rev-vdW-DF2//r2SCAN+rVV10 run on α-cristobalite SiO2(101) terminated by 4.9 non-geminal single silanol groups per nm², reaction O-SnCl* + Sb(SiMe3)3 → O-Sn(Sb(SiMe3)2)* + SiMe3Cl (ligand swap with a co-reactant; following O-H* + SnCl2 → O-SnCl* + HCl; the grafted Sn is bonded to one O and one OH of the surface), 1.63 nm² cell (remark: not checked against measurements) finished: adsorption energy of the reactant before it reacts (negative values mean binding) = -1.05 eV, reaction energy after desorption of the gaseous product, relative to the separated reactants = -0.26 eV, energy of reaction from isolated reactants to adsorbed products, before any product desorbs = -0.52 eV, desorption energy of the gas-phase product = 0.27 eV
r2SCAN+rVV10 on rev-vdW-DF2 geometries run on α-Al2O3(0001) hydroxylated to 15.3 bridge-bonded OH per nm², ordered monolayer of the aminosilane C15H35NOSi (O-H* + R-SiMe2(NMe2) → O-SiMe2R* + HNMe2, R = 11-hydroxyundecyl) (remark: this kind of calculation missed its lab check) finished: packing density with the lowest energy per molecule among 2.04, 2.56 and 3.41 = 2.04 molecules/nm²
hybrid DFT (HSE06) run on HfO2 [Pca21], F on O's site next to Mg on Hf's site, charge 0, spin 1/2, on the O site with 3 Hf at a mean 2.10 Å, about C1 symmetry (remark: this charge is never the stable one; the electron may be partly the host's own) finished: total net spin on fluorine atoms = 0.00 electrons, total net spin on hafnium atoms = -0.03 electrons, total net spin on magnesium atoms = -0.01 electrons, total net spin on oxygen atoms = 1.03 electrons
PBEsol ΔSCF on r2SCAN+rVV10 geometries run on Ru(0001) with a quarter monolayer of atomic oxygen adsorbed at hcp hollows in a (2×2) arrangement, C atom (bonded to 2 H, N and C) of intact adsorbed HNEtMe, coverage 0.99 per nm² (remark: not checked against measurements) finished: core-level C 1s binding-energy shift (relative to C bonded to 2 H, N and C in gaseous HNEtMe, after adding the adsorbate-free surface's work function) = -0.69 eV
DD-r2SCAN run on Si, (Sn_Si + Se_Si) complex, net spin 1 μB at charge +1 and 0 μB at charge 0 (remark: such values missed their lab check) finished: reorganization energy in charge state +1, from the optimized geometry of charge state 0 = 0.02 eV, S (q = +1, from the q = 0 geometry) = 0.55, effective phonon frequency ħΩ for charge state +1 in the +1/0 configuration coordinate diagram = 33 meV, reorganization energy in charge state 0, from the optimized geometry of charge state +1 = 0.02 eV, S (q = 0, from the q = +1 geometry) = 0.53, effective phonon frequency ħΩ for charge state 0 in the +1/0 configuration coordinate diagram = 32 meV